Simulation summary

With r²SCAN, we obtain for the 13 O atoms (those within 4 Å of the defect) at an O vacancy (charge 0; the missing O was bonded to 1 In and 2 Ga; nearest metals Ga at 1.6 Å, In at 1.7 Å, Ga at 2.2 Å, Zn at 2.9 Å and In at 3.1 Å) in amorphous 2:3:1 indium-gallium-zinc oxide (remark: not checked against measurements; a learned potential made the glass) a mean initial-state O 1s binding-energy shift (relative to the same atoms without the defect) of -0.01 eV.